LDA run on tetragonal SnCdO2 in P4mm, tetragonal (remark: doubtful: it includes the strain energy of another functional's geometry) finished: formation energy = -1.2 eV/atom
PET-OMAD-S+D3(BJ) (machine-learned potential) run on rhombohedral SnZnN2 in R3m, rhombohedral finished: formation energy = 0.0 eV/atom
PBEsol run on orthorhombic Co2VHfSi2 in Pmc2_1, orthorhombic (remark: doubtful: it includes the strain energy of another functional's geometry) finished: formation energy = -0.8 eV/atom
WC run on Cd3S2Te in I-4m2 finished: formation energy = -0.5 eV/atom
PBE run on cubic HfNF in F-43m, cubic finished: formation energy = -2.3 eV/atom
PBEsol run on tetragonal Sn2SrPbO6 in P4/mmm, tetragonal finished: formation energy = -1.9 eV/atom
PET-OMAD-S+D3(BJ) (machine-learned potential) run on tetragonal HfMgS3 in P4mm, tetragonal finished: formation energy = -1.2 eV/atom
PBEsol run on cubic MoNaN3 in Pm-3m, cubic (remark: doubtful: it includes the strain energy of another functional's geometry) finished: formation energy = 0.0 eV/atom
PBE run on orthorhombic MnVZr in Imma, orthorhombic finished: formation energy = -0.2 eV/atom
PBEsol run on CoNiSi4 in P4/mmm finished: formation energy = -0.6 eV/atom
PBE+U run on MgMn2F8 in I422 finished: formation energy = -3.0 eV/atom
PBE+U run on triclinic Cr4B6O15 in P1, triclinic finished: formation energy = -2.6 eV/atom
PBE run on W3MoSe4Te4 in P3m1 (remark: doubtful: it includes the strain energy of another functional's geometry) finished: formation energy = -0.3 eV/atom
MACE-MPA-0 (machine-learned potential) run on cubic perovskite ZrPbO3 finished: formation energy = -2.5 eV/atom
r²SCAN run on TaW3CN3 in P3m1 (remark: doubtful: it includes the strain energy of another functional's geometry) finished: formation energy = -0.4 eV/atom
LDA run on trigonal MgGeN2 in P3m1, trigonal finished: formation energy = -0.7 eV/atom
r²SCAN run on orthorhombic Ti2V2Si3Pd in Pmmm, orthorhombic finished: formation energy = -0.5 eV/atom
PBE+D3(BJ) run on monoclinic Ta2SSe3 in Cm, monoclinic finished: formation energy = -0.9 eV/atom
revPBE run on rhombohedral NbTaK2O6 in R3m, rhombohedral (remark: doubtful: it includes the strain energy of another functional's geometry) finished: formation energy = -2.6 eV/atom
SevenNet-l3i5 (machine-learned potential) run on monoclinic ZrHfSi2O8 in P2, monoclinic finished: formation energy = -2.9 eV/atom
PBE run on cubic Fe2KS6 in Fd-3m, cubic (remark: not the ground state) finished: formation energy = -0.2 eV/atom
PET-MAD-S 1.6 (machine-learned potential) run on monoclinic AlGaIn2Sb4 in Cm, monoclinic finished: formation energy = -0.2 eV/atom
PET-OMAD-S (machine-learned potential) run on trigonal VHf2CN2 in P3m1, trigonal finished: formation energy = -1.4 eV/atom
r²SCAN run on orthorhombic Al3InSb4 in Pmm2, orthorhombic finished: formation energy = 0.1 eV/atom